Calculated properties

PBEsol on HSE06 geometries predicts that an O vacancy with 2 La in place of 2 Hf beside it (charge -2; 1.0 Å into the monoclinic HfO2 from the interface; nearest its centre are La at 1.7 Å, La at 1.9 Å and O at 2.1 Å) in a stack of interface model of monoclinic HfO2(001) on a-SiO2 (remark: atoms' shifts narrowly missed their lab check; one small model of the interface; includes a wider rearrangement of the stack) has an initial-state Si 2p binding-energy shift caused by the defect (one atom 3.5 Å from the defect's centre) of -0.25 eV, an initial-state Hf 4f binding-energy shift caused by the defect (one atom 3.8 Å from the defect's centre) of -0.84 eV, an initial-state O 1s binding-energy shift caused by the defect (one atom 4.0 Å from the defect's centre) of -1.15 eV, an initial-state O 1s binding-energy shift caused by the defect (one atom 4.1 Å from the defect's centre, the lower in value of 2 sorts there) of -0.72 eV, an initial-state O 1s binding-energy shift caused by the defect (one atom 4.1 Å from the defect's centre, the higher in value of 2 sorts there) of -0.37 eV and an initial-state O 1s binding-energy shift caused by the defect (one atom 4.2 Å from the defect's centre) of -0.41 eV. transition-state theory on r2SCAN+rVV10 predicts that the reaction Ru(dmbd)(CO)3 → Ru(dmbd)(CO)2* + CO* (Ru(dmbd)(CO)3 = tricarbonyl(2,3-dimethylbutadiene)ruthenium) on bare W(110) (1.13 nm² cell, gas at 10 Pa) (remark: this method missed its lab check on sticking probabilities; the product can fall back, so it assumes a further step that takes 1 s) has a log10 of the net rate per site in s⁻¹, ignoring competing reactions (150 °C) of -0.8, a log10 of the net rate per site in s⁻¹, ignoring competing reactions (250 °C) of -0.5, a log10 of the net rate per site in s⁻¹, ignoring competing reactions (350 °C) of -0.2 and a log10 of the net rate per site in s⁻¹, ignoring competing reactions (450 °C) of 0.0. binary-encounter-Bethe (BEB) theory on Hartree-Fock orbitals with an ωB97M-V threshold gives gaseous ZrCl3Br (name: bromotrichlorozirconium) (remark: not checked against measurements; Hartree-Fock's electronic state may differ from DFT's) a total electron-impact ionization cross section at 12 eV of 0.196 Å², a total electron-impact ionization cross section at 15 eV of 1.76 Å², a total electron-impact ionization cross section at 20 eV of 6.09 Å², a total electron-impact ionization cross section at 30 eV of 11.3 Å², a total electron-impact ionization cross section at 50 eV of 15.4 Å² and a total electron-impact ionization cross section at 70 eV of 16.1 Å². HSE06 on r2SCAN geometries predicts that an In atom (with a share of the trapped electrons; neighbours O at 2.18, 2.24, 2.40, 2.44 and 2.44 Å; nearest metal Ga at 2.64 Å; 4.46 Å from the defect) at interstitial H (charge -1; as a hydroxyl; nearest metals Ga at 2.4 Å, Zn at 2.6 Å, Ga at 2.6 Å, In at 2.7 Å and In at 2.9 Å) in amorphous InGaZnO4 generated with a cooling rate of 3 K/ps (remark: such values missed their lab check, which had only other elements; a learned potential made the glass; metals trap two of the electrons, and in HSE06 such forms are almost never as stable as charge +1; includes a lasting rearrangement of the glass) has a quadrupole coupling C_Q of ¹¹⁵In of -413 MHz and a field-gradient asymmetry η of 0.17.